Task: estimate the transition-state theory on rev-vdW-DF2//r2SCAN+rVV10 result for the reaction Mo(cht)(CO)3 → C10H7MoO3* + H* (by C-H scission, on the surface's metal atoms; Mo(cht)(CO)3 = tricarbonyl(cycloheptatriene)molybdenum) at a full inhibitor layer of pyridine (bound by pyridine → C5H4N* + ½ H2; 4.5 per nm²) on bare TiN(100) (1.78 nm² cell, gas at 10 Pa) (remark: not checked against measurements; a higher saddle may lie on the way; with estimated vibrations).
Answer: log10 of the reaction probability at 250 °C -33.7

Q: What does transition-state theory on optB88-vdW//r2SCAN+rVV10 give for the reaction [C4H12NSi]* + Mo(PhEt)2 → [C4H12NSi]Mo(PhEt)* + PhEt (Mo(PhEt)2 = bis(ethylbenzene)molybdenum) at a full inhibitor layer of bis(dimethylamino)dimethylsilane (bound by SiMe2(NMe2)2 + H* → SiC4H12N* + C2H7N; 2.1 per nm²) on amorphous SiO2 with 4.1 OH per nm² (1.45 nm² cell, gas at 10 Pa) (remark: not checked against measurements; from a constrained structure, not a true saddle; one patch of a glass that a learned potential made; the slab has a lower form; with estimated vibrations)?
A: The log10 of the reaction probability at 250 °C is -15.7.

Task: estimate the transition-state theory on optB88-vdW//r2SCAN+rVV10 result for the reaction MoO2Br2 → MoO2Br* + Br* at a full inhibitor layer of butanethiol (bound by BuSH → C4H9S* + ½ H2; 5.9 per nm²) on pristine Mo(110) (1.54 nm² surface unit cell, gas-phase pressure of 10 Pa) (remark: not checked against measurements; from a constrained structure, not a true saddle; the inhibitors move aside, over an unknown barrier; the top may be a constrained point on the way into the layer; with estimated vibrations).
Answer: log10 of the reaction probability at 400 °C -15.9

Q: What does transition-state theory on ωB97M-V//r2SCAN+rVV10 give for the reaction [C4H9S]* + Hf(NMe2)4 → NMe2* + [C4H9S]Hf(NMe2)3 (Hf(NMe2)4 = tetrakis(dimethylamido)hafnium) at a full inhibitor layer of butanethiol (bound by BuSH → C4H9S* + H*; 0.8 per nm²) on bare amorphous HfO2 (1.19 nm² cell, gas at 10 Pa) (remark: not checked against measurements; no saddle was found; one patch of a glass that a learned potential made; the products lie above the transition state; with estimated vibrations)?
A: The log10 of the reaction probability at 250 °C is -2.0.